Computed values

According to r2SCAN+rVV10 and r2SCAN, barium trisulfide (P-42_1m, No. 113) has a centre wavenumber of the strongest Raman band of 457 cm⁻¹, an integrated intensity of the strongest Raman line as a percentage of the total of 30, a scattering efficiency per unit path length and solid angle of the strongest Raman peak of 1000 ×10⁻⁹ per cm per sr, a Raman efficiency (total) of 3500 ×10⁻⁹ per cm per sr and an average high-frequency dielectric constant ε_∞ of 5.61.

At the r2SCAN level, Ho(OH)3 (P63/m) shows a centre wavenumber of the strongest Raman band of 3786 cm⁻¹, an integrated intensity of the strongest Raman line as a percentage of the total of 45, a scattering efficiency per unit path length and solid angle of the strongest Raman peak of 160 ×10⁻⁹ per cm per sr, a Raman efficiency (total) of 370 ×10⁻⁹ per cm per sr and an average high-frequency dielectric constant ε_∞ of 3.15.

At the r2SCAN level, LiRb2AsO4 (Cmc2_1, No. 36) shows a centre wavenumber of the strongest Raman band of 795 cm⁻¹, an integrated intensity of the strongest Raman line as a percentage of the total of 17, a scattering efficiency per unit path length and solid angle of the strongest Raman peak of 26 ×10⁻⁹ per cm per sr, a Raman efficiency (total) of 160 ×10⁻⁹ per cm per sr and an average high-frequency dielectric constant ε_∞ of 2.56.

At the r2SCAN level, GaBiO3 (R3c, No. 161) shows a centre wavenumber of the strongest Raman band of 152 cm⁻¹, an integrated intensity of the strongest Raman line as a percentage of the total of 31, a scattering efficiency per unit path length and solid angle of the strongest Raman peak of 650 ×10⁻⁹ per cm per sr, a Raman efficiency (total) of 2100 ×10⁻⁹ per cm per sr and an average high-frequency dielectric constant ε_∞ of 5.51.

At the r2SCAN level, Ag3NSeO3 (R3c) shows a centre wavenumber of the strongest Raman band of 734 cm⁻¹, an integrated intensity of the strongest Raman line as a percentage of the total of 31, a scattering efficiency per unit path length and solid angle of the strongest Raman peak of 1600 ×10⁻⁹ per cm per sr, a Raman efficiency (total) of 5100 ×10⁻⁹ per cm per sr and an average high-frequency dielectric constant ε_∞ of 5.13.

According to r2SCAN+rVV10 and r2SCAN, silicon ditelluride (I-42d, No. 122) has a centre wavenumber of the strongest Raman band of 132 cm⁻¹, an integrated intensity of the strongest Raman line as a percentage of the total of 56, a scattering efficiency per unit path length and solid angle of the strongest Raman peak of 11000 ×10⁻⁹ per cm per sr, a Raman efficiency (total) of 19000 ×10⁻⁹ per cm per sr and an average high-frequency dielectric constant ε_∞ of 8.14.

At the r2SCAN+rVV10 and r2SCAN level, zirconium(IV) molybdate (C2/m, No. 12) shows a centre wavenumber of the strongest Raman band of 757 cm⁻¹, an integrated intensity of the strongest Raman line as a percentage of the total of 21, a scattering efficiency per unit path length and solid angle of the strongest Raman peak of 430 ×10⁻⁹ per cm per sr, a Raman efficiency (total) of 2100 ×10⁻⁹ per cm per sr and an average high-frequency dielectric constant ε_∞ of 4.22.

According to r2SCAN, Cu2La2O2TeSe (P4mm, No. 99) has a centre wavenumber of the strongest Raman band of 101 cm⁻¹, an integrated intensity of the strongest Raman line as a percentage of the total of 31, a scattering efficiency per unit path length and solid angle of the strongest Raman peak of 630 ×10⁻⁹ per cm per sr, a Raman efficiency (total) of 2000 ×10⁻⁹ per cm per sr and an average high-frequency dielectric constant ε_∞ of 7.58.

At the r2SCAN level, Au4CdK2S4 (Ibam, No. 72) shows a centre wavenumber of the strongest Raman band of 53 cm⁻¹, an integrated intensity of the strongest Raman line as a percentage of the total of 36, a scattering efficiency per unit path length and solid angle of the strongest Raman peak of 350 ×10⁻⁹ per cm per sr, a Raman efficiency (total) of 990 ×10⁻⁹ per cm per sr and an average high-frequency dielectric constant ε_∞ of 5.33.

As measured, BeO (P63mc) has an electronic permittivity of 2.9 (from n squared). According to r2SCAN, zinc-blende beryllium monoxide has a centre wavenumber of the strongest Raman band of 727 cm⁻¹, an integrated intensity of the strongest Raman line as a percentage of the total of 100, a scattering efficiency per unit path length and solid angle of the strongest Raman peak of 8.9 ×10⁻⁹ per cm per sr, a Raman efficiency (total) of 8.9 ×10⁻⁹ per cm per sr and an average high-frequency dielectric constant ε_∞ of 2.96.

At the r2SCAN level, Al2Ga3P3S3 (Pmm2, No. 25) shows a centre wavenumber of the strongest Raman band of 141 cm⁻¹, an integrated intensity of the strongest Raman line as a percentage of the total of 20, a scattering efficiency per unit path length and solid angle of the strongest Raman peak of 430 ×10⁻⁹ per cm per sr, a Raman efficiency (total) of 2200 ×10⁻⁹ per cm per sr and an average high-frequency dielectric constant ε_∞ of 6.55.

Experiment gives Y2O3 (Ia-3) an electronic permittivity of 3.64. According to r2SCAN, B-type yttrium sesquioxide has a centre wavenumber of the strongest Raman band of 148 cm⁻¹, an integrated intensity of the strongest Raman line as a percentage of the total of 10, a scattering efficiency per unit path length and solid angle of the strongest Raman peak of 31 ×10⁻⁹ per cm per sr, a Raman efficiency (total) of 310 ×10⁻⁹ per cm per sr and an average high-frequency dielectric constant ε_∞ of 4.03.

At the r2SCAN level, MgB4 (Pnma) shows a centre wavenumber of the strongest Raman band of 953 cm⁻¹, an integrated intensity of the strongest Raman line as a percentage of the total of 20, a scattering efficiency per unit path length and solid angle of the strongest Raman peak of 5800 ×10⁻⁹ per cm per sr, a Raman efficiency (total) of 29000 ×10⁻⁹ per cm per sr and an average high-frequency dielectric constant ε_∞ of 10.53.

At the r2SCAN+rVV10 and r2SCAN level, AlGaMgSe4 (I-4, No. 82) shows a centre wavenumber of the strongest Raman band of 132 cm⁻¹, an integrated intensity of the strongest Raman line as a percentage of the total of 61, a scattering efficiency per unit path length and solid angle of the strongest Raman peak of 1500 ×10⁻⁹ per cm per sr, a Raman efficiency (total) of 2400 ×10⁻⁹ per cm per sr and an average high-frequency dielectric constant ε_∞ of 5.41.

At the r2SCAN level, MgNa2GeO4 (Pc, No. 7) shows a centre wavenumber of the strongest Raman band of 772 cm⁻¹, an integrated intensity of the strongest Raman line as a percentage of the total of 39, a scattering efficiency per unit path length and solid angle of the strongest Raman peak of 39 ×10⁻⁹ per cm per sr, a Raman efficiency (total) of 100 ×10⁻⁹ per cm per sr and an average high-frequency dielectric constant ε_∞ of 2.59.

At the r2SCAN+rVV10 and r2SCAN level, Rb6HgSe4 (P63mc) shows a centre wavenumber of the strongest Raman band of 78 cm⁻¹, an integrated intensity of the strongest Raman line as a percentage of the total of 28, a scattering efficiency per unit path length and solid angle of the strongest Raman peak of 200 ×10⁻⁹ per cm per sr, a Raman efficiency (total) of 720 ×10⁻⁹ per cm per sr and an average high-frequency dielectric constant ε_∞ of 3.89.

At the r2SCAN level, 6H-Ta2Ba4O9 (P6_3/m, No. 176) shows a centre wavenumber of the strongest Raman band of 803 cm⁻¹, an integrated intensity of the strongest Raman line as a percentage of the total of 17, a scattering efficiency per unit path length and solid angle of the strongest Raman peak of 67 ×10⁻⁹ per cm per sr, a Raman efficiency (total) of 410 ×10⁻⁹ per cm per sr and an average high-frequency dielectric constant ε_∞ of 3.63.

At the r2SCAN level, CuAlCl4 (P-42c) shows a centre wavenumber of the strongest Raman band of 345 cm⁻¹, an integrated intensity of the strongest Raman line as a percentage of the total of 31, a scattering efficiency per unit path length and solid angle of the strongest Raman peak of 110 ×10⁻⁹ per cm per sr, a Raman efficiency (total) of 360 ×10⁻⁹ per cm per sr and an average high-frequency dielectric constant ε_∞ of 2.91.

Experimentally, Ga2S3 (γ, F-43m) has an electronic permittivity of 5.8 (298 K, infrared reflectivity). According to r2SCAN+rVV10 and r2SCAN, digallium trisulfide (Cm, No. 8) has a centre wavenumber of the strongest Raman band of 252 cm⁻¹, an integrated intensity of the strongest Raman line as a percentage of the total of 22, a scattering efficiency per unit path length and solid angle of the strongest Raman peak of 540 ×10⁻⁹ per cm per sr, a Raman efficiency (total) of 2400 ×10⁻⁹ per cm per sr and an average high-frequency dielectric constant ε_∞ of 4.93.

At the r2SCAN level, CdBeSi2As4 (I-4, No. 82) shows a centre wavenumber of the strongest Raman band of 189 cm⁻¹, an integrated intensity of the strongest Raman line as a percentage of the total of 27, a scattering efficiency per unit path length and solid angle of the strongest Raman peak of 2700 ×10⁻⁹ per cm per sr, a Raman efficiency (total) of 10000 ×10⁻⁹ per cm per sr and an average high-frequency dielectric constant ε_∞ of 10.69.

At the r2SCAN+rVV10 and r2SCAN level, ordered W0.5Mo0.5S2 (P-6m2, No. 187) shows a centre wavenumber of the strongest Raman band of 424 cm⁻¹, an integrated intensity of the strongest Raman line as a percentage of the total of 31, a scattering efficiency per unit path length and solid angle of the strongest Raman peak of 1200 ×10⁻⁹ per cm per sr, a Raman efficiency (total) of 4000 ×10⁻⁹ per cm per sr and an average high-frequency dielectric constant ε_∞ of 11.21.

According to r2SCAN+rVV10 and r2SCAN, GaInZnSe3S (P1, No. 1) has a centre wavenumber of the strongest Raman band of 159 cm⁻¹, an integrated intensity of the strongest Raman line as a percentage of the total of 33, a scattering efficiency per unit path length and solid angle of the strongest Raman peak of 1600 ×10⁻⁹ per cm per sr, a Raman efficiency (total) of 5000 ×10⁻⁹ per cm per sr and an average high-frequency dielectric constant ε_∞ of 6.41.

At the r2SCAN level, Ruddlesden-Popper Ba2ZrO4 (I4/mmm) shows a centre wavenumber of the strongest Raman band of 533 cm⁻¹, an integrated intensity of the strongest Raman line as a percentage of the total of 42, a scattering efficiency per unit path length and solid angle of the strongest Raman peak of 55 ×10⁻⁹ per cm per sr, a Raman efficiency (total) of 130 ×10⁻⁹ per cm per sr and an average high-frequency dielectric constant ε_∞ of 4.15.

At the r2SCAN level, wurtzstannite copper cadmium germanium sulfide shows a centre wavenumber of the strongest Raman band of 337 cm⁻¹, an integrated intensity of the strongest Raman line as a percentage of the total of 54, a scattering efficiency per unit path length and solid angle of the strongest Raman peak of 15000 ×10⁻⁹ per cm per sr, a Raman efficiency (total) of 28000 ×10⁻⁹ per cm per sr and an average high-frequency dielectric constant ε_∞ of 7.82.

At the r2SCAN level, aluminum orthoarsenate (I-4, No. 82) shows a centre wavenumber of the strongest Raman band of 359 cm⁻¹, an integrated intensity of the strongest Raman line as a percentage of the total of 50, a scattering efficiency per unit path length and solid angle of the strongest Raman peak of 100 ×10⁻⁹ per cm per sr, a Raman efficiency (total) of 200 ×10⁻⁹ per cm per sr and an average high-frequency dielectric constant ε_∞ of 2.30.

At the r2SCAN level, CuPt-ordered In0.5Ga0.5P shows a centre wavenumber of the strongest Raman band of 313 cm⁻¹, an integrated intensity of the strongest Raman line as a percentage of the total of 28, a scattering efficiency per unit path length and solid angle of the strongest Raman peak of 640 ×10⁻⁹ per cm per sr, a Raman efficiency (total) of 2300 ×10⁻⁹ per cm per sr and an average high-frequency dielectric constant ε_∞ of 9.71.

At the r2SCAN level, strontium hafnium oxide (Imma, No. 74) shows a centre wavenumber of the strongest Raman band of 77 cm⁻¹, an integrated intensity of the strongest Raman line as a percentage of the total of 25, a scattering efficiency per unit path length and solid angle of the strongest Raman peak of 45 ×10⁻⁹ per cm per sr, a Raman efficiency (total) of 180 ×10⁻⁹ per cm per sr and an average high-frequency dielectric constant ε_∞ of 4.08.

According to r2SCAN, HfMgBi2O6 (R3, No. 146) has a centre wavenumber of the strongest Raman band of 72 cm⁻¹, an integrated intensity of the strongest Raman line as a percentage of the total of 25, a scattering efficiency per unit path length and solid angle of the strongest Raman peak of 680 ×10⁻⁹ per cm per sr, a Raman efficiency (total) of 2700 ×10⁻⁹ per cm per sr and an average high-frequency dielectric constant ε_∞ of 5.16.

At the r2SCAN level, VCu3TeS3 (R3m, No. 160) shows a centre wavenumber of the strongest Raman band of 415 cm⁻¹, an integrated intensity of the strongest Raman line as a percentage of the total of 19, a scattering efficiency per unit path length and solid angle of the strongest Raman peak of 2100 ×10⁻⁹ per cm per sr, a Raman efficiency (total) of 11000 ×10⁻⁹ per cm per sr and an average high-frequency dielectric constant ε_∞ of 7.78.

At the r2SCAN level, BiK3O3 (I-43m, No. 217) shows a centre wavenumber of the strongest Raman band of 586 cm⁻¹, an integrated intensity of the strongest Raman line as a percentage of the total of 32, a scattering efficiency per unit path length and solid angle of the strongest Raman peak of 130 ×10⁻⁹ per cm per sr, a Raman efficiency (total) of 410 ×10⁻⁹ per cm per sr and an average high-frequency dielectric constant ε_∞ of 2.99.

According to r2SCAN+rVV10 and r2SCAN, TeSe4 (Cc, No. 9) has a centre wavenumber of the strongest Raman band of 123 cm⁻¹, an integrated intensity of the strongest Raman line as a percentage of the total of 20, a scattering efficiency per unit path length and solid angle of the strongest Raman peak of 53000 ×10⁻⁹ per cm per sr, a Raman efficiency (total) of 270000 ×10⁻⁹ per cm per sr and an average high-frequency dielectric constant ε_∞ of 10.86.

At the r2SCAN level, magnesium indate (P4_122, No. 91) shows a centre wavenumber of the strongest Raman band of 667 cm⁻¹, an integrated intensity of the strongest Raman line as a percentage of the total of 23, a scattering efficiency per unit path length and solid angle of the strongest Raman peak of 77 ×10⁻⁹ per cm per sr, a Raman efficiency (total) of 340 ×10⁻⁹ per cm per sr and an average high-frequency dielectric constant ε_∞ of 4.01.